{"compound": "substitutional Mn atom in the top layer of Al(111)", "method": "RPBE on rescaled rev-vdW-DF2 geometries", "remark": "the same calculation in rev-vdW-DF2 missed its lab check on pure metals", "substitutional formation energy referenced to a free Mn atom and solid Al [eV]": -3.39, "energy of the impurity at this site relative to the same kind of site 4.7 Å deep (negative means more stable here) [eV]": 0.29}